Simulation summary

When the isolated neutral Li–Re diatomic system (lowest electronic state found, spin-unrestricted) is calculated with scalar-relativistic MP2 (remark: unlike r2SCAN's), the net number of unpaired electrons at 0.3 Å is 2, the net number of unpaired electrons at 0.35 Å is 2, the net number of unpaired electrons at 0.4 Å is 2, the net number of unpaired electrons at 0.45 Å is 2, the net number of unpaired electrons at 0.7 Å is 2 and the net number of unpaired electrons at 0.8 Å is 2. When an isolated pair of neutral Ti and Ba atoms (lowest electronic state found, spin-unrestricted) is calculated with scalar-relativistic r2SCAN, the net number of unpaired electrons at 1.4 Å is 4, the net number of unpaired electrons at 1.5 Å is 4, the net number of unpaired electrons at 1.6 Å is 4, the net number of unpaired electrons at 1.8 Å is 4, the net number of unpaired electrons at 2 Å is 4 and the net number of unpaired electrons at 2.2 Å is 4.